## Li2Ag2SeTe (space group P-6m2)
AM05 results
remark: doubtful: it includes the strain energy of another functional's geometry
formation energy: -0.47 eV per atom

## CsAlSeS (space group Ama2), +0.5% uniaxial strain along [001]
DFT (LDA) results
volume: 32.9 Å³ per atom

## ZrTiGe (space group P6̄2m)
PET-OMat-S (machine-learned potential) results
volume: 18.2 Å³ per atom

## Sc₂TiZnN (space group P4/mmm)
DFT-PBEsol results
elastic constant C33: 297.8 GPa
elastic constant C44: 95.55 GPa
Drude plasma energy (mean over directions): 2.946 eV
Drude plasma energy (in the basal plane): 2.624 eV
Drude plasma energy (along c): 3.500 eV
resistivity times mean free path, ρλ (mean over directions): 19.68 10⁻¹⁶ Ω m²

## full-Heusler Co₂MnGa, +1% biaxial strain in the (111) plane
DFT-PBEsol results
density of states within about 0.2 eV of the Fermi level: 0.577 states/eV per atom
mean Fermi velocity: 1.884 10⁵ m/s
spin polarisation near the Fermi level: 72.74 %
largest spin moment on one atom: 2.665 μB
energy relative to the unstrained cell: 3.370 meV/atom
mean in-plane stress, positive in tension: 4.677 GPa
measured: unstrained Co2MnGa (L21, Fm-3m): ordered moment 3 μB (for Mn)

## In4NPAs2 (space group R3m), +1% uniaxial strain along [1-100]
HISS results
density of states within about 0.2 eV of the Fermi level: 0.033 states/eV per atom
energy relative to the unstrained cell: 0.555 meV/atom
uniaxial stress, positive in tension: 0.778 GPa

## SrLaSi₂ (space group Cmcm)
PET-OMAD-S (machine-learned potential) results
remark: without LO-TO splitting
highest zone-center phonon: 343 cm⁻¹

## CuAg2Ni3O6 (space group C2/m)
DFT-r2SCAN results
density of states within about 0.4 eV of the Fermi level: 0.222 states/eV per atom
spin polarisation near the Fermi level: 56.77 %
largest spin moment on one atom: 1.532 μB